Simulation summary

According to DFT (r2SCAN), FeSi4As2P2 (space group P1, No. 1) has a FeSi4P4–FeSi4As4 mixing energy (P1 endmembers as reference) of 16.05 meV per atom.